We ran rev-vdW-DF2 on a parallel bilayer of CdI$_2$-type ZnBr$_2$ in AbC AbC stacking (stacking listed bottom to top, anions in uppercase) (remark: not checked against measurements) and found that its interlayer shear mode frequency in the rigid-layer approximation is 13.6 cm^-1 and its layer-breathing mode (LBM) frequency for rigid layers is 28.0 cm^-1.